Simulation summary

We ran r2SCAN+rVV10 on a Ti atom (bonded to 4 Cl, and to O and Ru of the surface) of intact adsorbed TiCl4 on Ru(0001), with a quarter layer of O in hcp hollows (2×2) (coverage 0.99 per nm²) (remark: partly dissociated, with a bond stretched by over 18%; at best metastable, as a reacted form is lower; a bond of the surface opens) and found that its min. Ti-Cl bond distance is 2.22 Å, its Ti-Cl bond length (max) is 2.71 Å, its distance from adsorbate Ti to the bonded surface O atom is 1.71 Å, its distance from adsorbate Ti to the bonded surface Ru atom is 3.00 Å and its vertical distance above the highest heavy atom of the adsorbate-free surface is 1.4 Å.